crystal & system & functional & φ (coverage 2.5 nm⁻²) [eV] & Bader net charge per adsorbed species (mean) at 2.5/nm² [e] & φ (coverage 3.2 nm⁻²) [eV] & Bader net charge per adsorbed species (mean) at 3.2/nm² [e] \\
\hline
an adlayer of MeCp on Rh(111) & 1.57 nm² cell & rev-vdW-DF2 & 3.66 & -0.25 & 3.72 & -0.25 \\